Simulation summary

Zr diffusion along the coincidence interface of Cu(111) with N-terminated TiN(111), matched at 4:3 surface cells, rotated by 30°, TiN strained by -2.4% and -2.4%; DFT-r2SCAN (remark: this method missed its lab check; an idealized interface; may depend on the cell's width); energy of interstitial or interstitialcy Zr above the most favourable Zr configuration there 2.88 eV